First-principles data

## calcium difluoride (space group Fm-3m, No. 225), biaxially strained by +3% in the (110) plane, cell otherwise fixed
SCAN+rVV10 results
hole effective mass (harmonic mean over directions): 2.062 mₑ
strain energy: 15.48 meV/atom
half-trace of the in-plane stress tensor (compression negative): 5.817 GPa

## C11H24Cl6Al2Te2 (space group P-1)
LDA results
hole effective mass (harmonic mean over directions): 8.867 mₑ